Computed values

## a-SiO2 slab with 4.1 surface OH per nm², reaction SiMe(NMe2)3 → SiC7H21N3(H)* (in which the surface's O-H bond parts, with what it took from the surface in brackets; SiMe(NMe2)3 = tris(dimethylamino)(methyl)silane), 1.45 nm² supercell, gas pressure 10 Pa
transition-state theory on rev-vdW-DF2//r2SCAN+rVV10 results
remark: this method missed its lab check on sticking probabilities; one patch of a glass that a learned potential made; the adsorbed and transition states count from slightly different forms of the surface; the product can fall back, so it assumes a further step that takes 1 s; the reference surface relaxed to a lower form; the slab has a lower form
log10 of the site-normalized net reaction rate in s⁻¹ at 150 °C, with competing channels neglected: -0.4
log10 of the site-normalized net reaction rate in s⁻¹ at 250 °C, with competing channels neglected: -3.3
log10 of the site-normalized net reaction rate in s⁻¹ at 350 °C, with competing channels neglected: -5.2
log10 of the site-normalized net reaction rate in s⁻¹ at 450 °C, with competing channels neglected: -6.6